Computed values

## formation of surface-bound C6H6 and O from adsorbed cyclo[CH(O)CHCHCHCHCH] on Ru(10-11)
optB88-vdW//rev-vdW-DF2 results
remark: the same calculation in rev-vdW-DF2 missed its lab check
E_TS − E_IS, with the adsorbed reactant as initial state: 0.45 eV

## splitting of surface-bound N2H4 into surface-bound NH2NH and one H adatom on Mo(110) with C6H5C2H5 preadsorbed at an areal density of 1.7 nm⁻², 1.75 nm² cell, PhEt: ethylbenzene
rev-vdW-DF2 results
remark: this method missed its lab check on clean surfaces' barriers; the search may have missed a lower arrangement of the layer
E_TS − E_IS, with the adsorbed reactant as initial state: 0.44 eV
reverse barrier height, E_b,rev, from products at infinite separation on the surface: 1.89 eV

## the reaction MoOI4* → MoOI3* + I* on Si-terminated hexagonal MoSi2(10-11)
rev-vdW-DF2 results
remark: this method missed its lab check; the saddle has no imaginary mode on a rigid slab; the saddle is mainly another motion than the bond's breaking; further bonds break past the saddle
E_TS − E_IS, with the adsorbed reactant as initial state: 0.18 eV
transition-state energy referenced to the vapour-phase reactant: -3.81 eV

## the reaction Rh(acac)(cod)* → Rh(cod)* + acac* on Rh(111) precovered with 1.3 acac per nm², 1.57 nm² cell, acac: acetylacetonate, cod: 1,5-cyclooctadiene
r2SCAN+rVV10//rev-vdW-DF2 results
remark: the same calculation in rev-vdW-DF2 missed its lab check on clean surfaces' barriers; the slab's lower magnetic state isn't used
E_TS − E_IS, with the adsorbed reactant as initial state: 0.55 eV
transition-state energy referenced to the vapour-phase reactant: -2.50 eV

## loss of one H atom from adsorbed CH3CH(CH2)OH to the Cu(111) surface, leaving CH3C(CH2)OH* and H*
r2SCAN+rVV10//rev-vdW-DF2 results
remark: the same calculation in rev-vdW-DF2 missed its lab check
E_TS − E_IS, with the adsorbed reactant as initial state: 0.75 eV

## surface reaction TiBr_ad → Ti_ad + Br_ad on the Al termination of γ-TiAl(110)
RPBE//rev-vdW-DF2 results
remark: the top lies below the separated reactants or products
E_TS − E_IS, with the adsorbed reactant as initial state: 0.87 eV

## AlH3Cl* → AlH3* + Cl* on the Al-terminated Al3Ti(110) surface
r2SCAN+rVV10//rev-vdW-DF2 results
remark: the same calculation in rev-vdW-DF2 missed its lab check
E_TS − E_IS, with the adsorbed reactant as initial state: 0.42 eV

## CCHCHCC(C)O(a) → CHCHCC(C)O(a) + C(a) on the iridium (211) surface
optB88-vdW//rev-vdW-DF2 results
remark: the same calculation in rev-vdW-DF2 missed its lab check
E_TS − E_IS, with the adsorbed reactant as initial state: 1.22 eV

## the reaction SiFI* → SiI* + F* on Si-terminated C54-TiSi2(111)
RPBE//rev-vdW-DF2 results
E_TS − E_IS, with the adsorbed reactant as initial state: 0.73 eV

## the reaction RhCl(PF3)2* → Rh(PF3)2* + Cl* on Si-terminated MnP-type RhSi(011) (axes b < a < c)
r2SCAN+rVV10//rev-vdW-DF2 results
remark: the same calculation in rev-vdW-DF2 missed its lab check; the barrier may be too low, as DFT didn't follow the whole path; it probably has a faster way to split
E_TS − E_IS, with the adsorbed reactant as initial state: 0.68 eV
transition-state energy referenced to the vapour-phase reactant: -3.44 eV

## CH2OH* → CH2* + OH* on Al/Ni-terminated NiAl(110)
RPBE//rev-vdW-DF2 results
E_TS − E_IS, with the adsorbed reactant as initial state: 0.53 eV

## reaction Cu(hfac)(vtms)* → Cu(vtms)* + hfac* on Al-terminated θ-CuAl2(001) precovered with 15.9 Al per nm², 1.83 nm² cell, hfac: hexafluoroacetylacetonate, vtms: vinyltrimethylsilane, SiC5H12
rev-vdW-DF2 results
remark: this method missed its lab check on clean surfaces' barriers; the surface itself rearranges; a bond is so stretched that an adsorbate may be little more than its pieces; an adsorbed state may be short-lived; it may split as it lands; the saddle has no imaginary mode on a rigid slab
E_TS − E_IS, with the adsorbed reactant as initial state: 0.04 eV

## CH2OH* → CHOH* + H* on Ni/Si-terminated NiSi(111)
optB88-vdW//rev-vdW-DF2 results
remark: the same calculation in rev-vdW-DF2 missed its lab check; the barrier may be too low, as DFT didn't follow the whole path
E_TS − E_IS, with the adsorbed reactant as initial state: 1.29 eV

## CH3NH* decomposition to CH3N* + H* over Mo/N-terminated β-Mo2N(001)
RPBE//rev-vdW-DF2 results
E_TS − E_IS, with the adsorbed reactant as initial state: 1.25 eV

## CNCO(ads) → CN(ads) + CO(ads) on Co(0001)
RPBE//rev-vdW-DF2 results
E_TS − E_IS, with the adsorbed reactant as initial state: 0.86 eV